When ordered Sn0.25Si0.25Ge0.5 (space group P-4m2) ((001) biaxial strain, ε = -2.25%) is calculated with PET-OMat-S (machine-learned potential), the energy relative to the unstrained cell is 7.801 meV/atom and the mean in-plane stress, positive in tension is -2.214 GPa.
We ran PBEsol on HfN2OTi (space group I4mm) ((110) biaxial strain, ε = +0.8%) and found that its energy relative to the unstrained cell is 2.164 meV/atom and its mean in-plane stress, positive in tension is 2.944 GPa.
We ran GFN1-xTB (tight binding) on δ′-dititanium nitride (space group I4_1/amd) ((001) biaxial strain, ε = +2%) and found that its energy relative to the unstrained cell is 5.582 meV/atom and its mean in-plane stress, positive in tension is 3.508 GPa.
When GeSi4Sn (space group I-4m2) (under biaxial strain of -2.25% in the (001) plane, other dimensions fixed) is calculated with GFN1-xTB (tight binding), the energy relative to the unstrained cell is 14.00 meV/atom and the mean in-plane stress, positive in tension is -4.434 GPa.
When NdHI2 (space group P63/mmc) (+0.75% shear strain between [11-20] and [0001]) is calculated with MACE-MPA-0+D3(BJ) (machine-learned potential), the energy relative to the unstrained cell is 0.038 meV/atom and the shear stress is 0.054 GPa.
When Cs2ZrCl6 (cesium zirconium chloride) (space group P-3m1) ([1-100] axis strained uniaxially by +0.5%) is calculated with MS1, the energy relative to the unstrained cell is 0.009 meV/atom and the uniaxial stress, positive in tension is 0.101 GPa.
We ran optB88-vdW on AsCaCdH (space group P6_3mc) (+1.5% [11-20] uniaxial strain, lateral dimensions fixed) and found that its energy relative to the unstrained cell is 1.279 meV/atom and its uniaxial stress, positive in tension is 1.302 GPa.
When indium aluminum nitride (In2AlN3) (space group P3m1) (-1.5% [0001] uniaxial strain, lateral dimensions fixed) is calculated with r2SCAN, the energy relative to the unstrained cell is 3.445 meV/atom and the uniaxial stress, positive in tension is -5.028 GPa.
We ran PET-OMAD-S (machine-learned potential) on Sr3Ca3SnS8 (space group R-3m) (-3% uniaxial strain along [11-20]) and found that its energy relative to the unstrained cell is 4.975 meV/atom and its uniaxial stress, positive in tension is -2.078 GPa.
We ran SevenNet-0 (machine-learned potential) on niobium molybdenum silicide (NbMo2Si6) (space group C222) ((001) biaxial strain, ε = -1%) and found that its energy relative to the unstrained cell is 1.828 meV/atom and its mean in-plane stress, positive in tension is -2.146 GPa.
When argutite (germanium dioxide) ([110] axis strained uniaxially by +2%) is calculated with PBEsol, the energy relative to the unstrained cell is 4.245 meV/atom and the uniaxial stress, positive in tension is 7.553 GPa.
We ran PET-MAD-S 1.6+D3(BJ) (machine-learned potential) on spinel titanium disulfide ((110) biaxial strain, ε = -2.25%) and found that its energy relative to the unstrained cell is 7.592 meV/atom and its mean in-plane stress, positive in tension is -2.885 GPa.
When ordered Sc0.25Ga0.25Al0.5N (space group P-42m) (under biaxial strain of +1.5% in the (001) plane, other dimensions fixed) is calculated with PBEsol, the energy relative to the unstrained cell is 5.905 meV/atom and the mean in-plane stress, positive in tension is 5.461 GPa.
When Li2HfCl6 (lithium hafnium chloride) (space group R-3) (-3% [11-20] uniaxial strain, lateral dimensions fixed) is calculated with PET-OMat-S+D3(BJ) (machine-learned potential), the energy relative to the unstrained cell is 3.286 meV/atom and the uniaxial stress, positive in tension is -1.661 GPa.
We ran PBEsol on Al3GaP2As2 (space group Amm2) (-0.8% uniaxial strain along [100]) and found that its energy relative to the unstrained cell is 0.511 meV/atom and its uniaxial stress, positive in tension is -0.953 GPa.
We ran vdW-DF3-opt2 on Pb2SSnTe2 (space group P3m1) ((0001) biaxial strain, ε = +1.6%) and found that its energy relative to the unstrained cell is 3.059 meV/atom and its mean in-plane stress, positive in tension is 1.018 GPa.
We ran PBEsol on post-perovskite magnesium metagermanate (space group Cmcm) (under biaxial strain of +2% in the (010) plane, other dimensions fixed) and found that its energy relative to the unstrained cell is 10.43 meV/atom and its mean in-plane stress, positive in tension is 8.661 GPa.
When rubidium sodium hydride (RbNa2H3) (space group Immm) (+1.5% [001] uniaxial strain, lateral dimensions fixed) is calculated with LDA, the energy relative to the unstrained cell is 0.107 meV/atom and the uniaxial stress, positive in tension is 0.606 GPa.
We ran SevenNet-l3i5 (machine-learned potential) on intermetallic PtAu3 (space group C2/m) ((001) biaxial strain, ε = +1.2%) and found that its energy relative to the unstrained cell is 1.679 meV/atom and its mean in-plane stress, positive in tension is 1.245 GPa.
When sodium indium gallium iodide (NaIn2GaI4) (space group P2/m) ([001] axis strained uniaxially by -1.5%) is calculated with r2SCAN, the energy relative to the unstrained cell is 0.375 meV/atom and the uniaxial stress, positive in tension is -0.204 GPa.
We ran SCAN+rVV10 on half-Heusler GeIrTa ((110) biaxial strain, ε = -2%) and found that its energy relative to the unstrained cell is 17.89 meV/atom and its mean in-plane stress, positive in tension is -8.780 GPa.
We ran LDA+SOC on GeMgO6Sc2 (space group P-3m1) ((0001) biaxial strain, ε = +0.8%) and found that its energy relative to the unstrained cell is 0.894 meV/atom and its mean in-plane stress, positive in tension is 1.581 GPa.
When Pb2Cd2S3Te (space group Pm) (+4.5% uniaxial strain along [010], other dimensions held) is calculated with r2SCAN, the energy relative to the unstrained cell is 9.956 meV/atom and the uniaxial stress, positive in tension is 2.269 GPa.
We ran r2SCAN+D3(BJ) on Hf3S3Se2Te (space group P3m1) ((0001) biaxial strain, ε = +2.25%) and found that its energy relative to the unstrained cell is 10.90 meV/atom and its mean in-plane stress, positive in tension is 3.032 GPa.
We ran r2SCAN on Sc2PbTiO6 (space group R3) (+3.6% biaxial strain in the (0001) plane, other dimensions held) and found that its energy relative to the unstrained cell is 38.78 meV/atom and its mean in-plane stress, positive in tension is 12.83 GPa.
We ran r2SCAN+D3(BJ) on α-germanium nitride ([11-20] axis strained uniaxially by +1.2%) and found that its energy relative to the unstrained cell is 1.416 meV/atom and its uniaxial stress, positive in tension is 3.092 GPa.
We ran PBEsol on BGa2InP4 (space group R3m) (under biaxial strain of +1% in the (0001) plane, other dimensions fixed) and found that its energy relative to the unstrained cell is 2.324 meV/atom and its mean in-plane stress, positive in tension is 1.905 GPa.
We ran Stillinger-Weber (force field) on zinc-blende gallium nitride ((110) biaxial strain, ε = +2%) and found that its energy relative to the unstrained cell is 11.07 meV/atom and its mean in-plane stress, positive in tension is 7.615 GPa.
When ordered Si0.5Ge0.5 (space group P2_1) (-3% [100] uniaxial strain, lateral dimensions fixed) is calculated with Tersoff (force field), the energy relative to the unstrained cell is 5.531 meV/atom and the uniaxial stress, positive in tension is -2.968 GPa.
We ran r2SCAN+rVV10 on O5SeTi6 (space group P-62m) ((10-10) biaxial strain, ε = +1%) and found that its energy relative to the unstrained cell is 2.968 meV/atom and its mean in-plane stress, positive in tension is 4.388 GPa.
When AuS (space group C2/m) (-2.25% biaxial strain in the (100) plane, other dimensions held) is calculated with rev-vdW-DF2, the energy relative to the unstrained cell is 7.601 meV/atom and the mean in-plane stress, positive in tension is -2.560 GPa.
We ran PBEsol on Al2BaSe6Si (space group P1) ((010) biaxial strain, ε = -1.2%) and found that its energy relative to the unstrained cell is 1.378 meV/atom and its mean in-plane stress, positive in tension is -0.731 GPa.